DFT results

DFT (r2SCAN) gives the (101) facet of triuranium silicide in I4/mcm (4.8 Å film) a density of states N(E) averaged over approximately E<sub>F</sub> ± 0.2 eV of 2.243 states/eV per atom.

hybrid DFT (HSE06) gives MgAg5Ga6 in C2/m (remark: doubtful: it includes the strain energy of another functional's geometry) a formation energy of -0.03 eV atom⁻¹.